Simulation summary

Ta₂NbGe₆ (C222, no. 21)
functional: GGA-PBEsol
frequency of the lowest Γ-point optical mode (negative values denote imaginary frequencies): 78.97 cm^-1